the reaction Mo(CH2CHCH2)Cp(CO)* → Mo(CH2CHCH2)(Cp)* + CO* on Mo(110) was studied in harmonic transition-state theory on r2SCAN+rVV10//rev-vdW-DF2 (remark: the same calculation in rev-vdW-DF2 missed its lab check on barriers), where its log₁₀ of the forward rate constant kf (s⁻¹) at 200 °C equals 5.0, its log₁₀ of the forward rate constant kf (s⁻¹) at 300 °C equals 6.4, its log₁₀ of the forward rate constant kf (s⁻¹) at 400 °C equals 7.3 and its log10 of the reverse rate constant in s⁻¹ at 300 °C, per site at unit coverages equals 7.1.
the reaction BH3* → BH2* + H* on Ru(0001) precovered with 11.8 F per nm² (1.02 nm² cell) was studied in harmonic transition-state theory on rev-vdW-DF2 (remark: this method missed its lab check on clean surfaces' barriers; the barrier may be too high, as the path starts above the reactants' lowest state), where its log₁₀ of the forward rate constant kf (s⁻¹) at 200 °C equals 2.1, its log₁₀ of the forward rate constant kf (s⁻¹) at 300 °C equals 4.1, its log₁₀ of the forward rate constant kf (s⁻¹) at 400 °C equals 5.6 and its log10 of the reverse rate constant in s⁻¹ at 300 °C, per site at unit coverages equals 7.5.